DFT results

compound, space group, case, functional, remark, result
magnesium oxide, -, "vacancy-H pair (V_{Mg}–H_{i}), defect charge of -1", r2SCAN, -, "O Bader charge (one atom, 1.5 Å from the defect center) -1.57 e; mean Bader charge on 4 O atoms at 2.3 Å from the defect centre -1.64 e; mean Bader charge on 4 Mg atoms at 2.7 Å from the defect centre 1.67 e; O Bader charge (one atom, 2.7 Å from the defect center) -1.64 e; Mg Bader charge (one atom, 2.9 Å from the defect center) 1.67 e; mean Bader charge on 4 Mg atoms at 3.3 Å from the defect centre 1.67 e"
reaction MoO2Cl(g) + e⁻ → MoO2(g) + Cl⁻(g), -, -, ωB97M-V//ωB97X-D3(BJ), not checked against measurements, reaction threshold energy from thermochemistry at 0 K 0.95 eV
tantalum, "Im-3m, No. 229", "free-standing 2.98 nm thick (100) film, 18-layer slab", RPBE on rescaled r2SCAN geometries, this method missed its lab check on elements' work functions, workfunction ϕ 3.65 eV
Cl at the coincidence interface of Cu(111) with N-terminated TiN(111), -, "one solute atom per 0.66 nm², matched at 4:3 surface cells, rotated by 30°, TiN strained by -2.4% and -2.4%", r2SCAN, "this method missed its lab check; an idealized interface, with no sites tried inside the TiN", "Rice-Wang change in cleavage work per impurity atom (negative when embrittling), impurity left on the Cu side of the cleaved interface -3.37 eV; change in work of separation per area for cleavage that leaves the solute on copper -0.81 J m-2"
glassy Ga2O3, -, "H atom (neighbours Ga at 1.56 Å (which has 3 O), Ga at 2.04 Å (3 O); nearest O at 2.55 and 2.56 Å) at an O vacancy holding one H (charge -1; as H on metal; the missing O was bonded to 3 Ga; nearest metals Ga at 1.5 Å, Ga at 1.7 Å, Ga at 2.2 Å, Ga at 2.9 Å and Ga at 3.4 Å)", r2SCAN, "such values missed their lab check, which had only other elements; a learned potential made the glass; metals trap two of the electrons, and in HSE06 such forms are almost never as stable as charge +1; includes a lasting rearrangement of the glass", nuclear quadrupole coupling constant C_Q of ²H 0.080 MHz; electric field gradient asymmetry parameter 0.17
wurtzite-type AlN with yttrium substituted on 33.3% of the cation sites, -, "(0001) growth plane, -2% biaxial strain, disorder represented by a single quasi-random Al32Y16N48 supercell", LDA, not checked against measurements, static dielectric tensor component ε11 = ε22 at constant strain (3 ∥ c) 10.73; static dielectric constant along c at fixed strain 13.00
gas-phase reaction Ga(NMe2) → Ga + NMe2, -, -, ωB97M-V//PBE0-D3(BJ), not checked against measurements, enthalpy of bond dissociation at 298 K 298.9 kJ mol⁻¹; ΔG_rxn at 298 K and 1 bar 260 kJ mol⁻¹; ΔG_rxn at 500 K and 1 bar 233 kJ mol⁻¹; ΔG_rxn at 700 K and 1 bar 206 kJ mol⁻¹
product complex of the gas-phase reaction Zr(N(CH3)2)4 + cyclo[NHSiH2NHSiH2] → Zr(cyclo[NSiH2NHSiH2])(N(CH3)2)3 + HN(CH3)2, -, singlet; second reactant: a molecular model of a silazane ring of two Si; surface modeled: silicon nitride, ωB97X-D3(BJ), -, H-N internuclear distance for the bond formed in going from reactants to products 1.02 Å; Mayer bond order (MBO) of the H–N bond created during the reaction 0.93
a-In-Zn-O (cation ratio In:Zn = 1:1), -, "10 non-hydroxyl O atoms (those within 4 Å of the defect) at interstitial H (charge -1; as a hydroxyl; nearest metals In at 2.6 Å, Zn at 2.6 Å, In at 2.6 Å, Zn at 2.7 Å and In at 2.9 Å)", r2SCAN, "not checked against measurements; a learned potential made the glass; it may ionize in a larger cell; metals trap two of the electrons, and in HSE06 such forms are almost never as stable as charge +1; without the cell's charged background, about 0.2 eV higher per unit of positive charge", average defect-induced change in the initial-state O 1s binding energy of the same atoms 0.09 eV
nickel monoaluminide, "Pm-3m, No. 221", "(3 -1 1) surface, unreconstructed, vicinal to Al-ended (100), lowest-energy edge termination in PBEsol at midway chemical potentials, whose least coordinated atom is Al with 7 neighbours, with 1 fewer Al atom per period than the crystal and its terraces would have", r2SCAN+rVV10 on rescaled PBEsol geometries, not checked against measurements, work function 4.36 eV
a-In-Ga-O (cation ratio In:Ga = 1:1), -, "O atom (bonded to 2 In and 1 Ga; 2.65 Å from the defect) at an O vacancy (charge +2; the missing O was bonded to 3 In and 1 Ga; nearest metals In at 2.2 Å, Ga at 2.3 Å, In at 2.5 Å, In at 2.6 Å and Ga at 3.8 Å)", r2SCAN, "not checked against measurements; a learned potential made the glass; without the cell's charged background, about 0.2 eV higher per unit of positive charge; with the core hole its sign may differ", "O 1s BE shift (initial state only) vs. mean O BE of the defect-free film 0.06 eV; initial-state contribution to the O 1s binding energy shift, referenced to the same atom with no defect present 0.49 eV"
(2×1) oxygen-covered Mo(110) surface (½ ML in threefold sites), -, "inhibitor layer of (dimethylamino)trimethylsilane (bound by SiMe3(NMe2) → SiC3H9* + C2H6N*), surface cell area 1.82 nm²", r2SCAN+rVV10, this method missed its lab check on layers' densities and losses; sensitive to the site, maximum coverage before sites run out or added molecules gain over 0.6 eV less than the first 1.1 molecules per nm²